Computed values

compound & space group & system & functional & theoretical band gap [eV] & expt. \\
\hline
ordered Zr0.5Ti0.5Si & #11 & - & r2SCAN & 0.00 & - \\
ordered Zn0.5Cd0.5S0.25Se0.25Te0.5 & #25 & - & PBEsol & 0.51 & - \\
B4PN3 & - & isolated sheet & HSE06 & 3.80 & - \\
ordered Ga0.75Al0.25As & #160 & - & HSE06+D3(BJ)-ATM & 1.60 & Ga0.75Al0.25As (alloy, F-43m): band gap = 1.81 eV (film, 300 K, direct, reflectivity) \\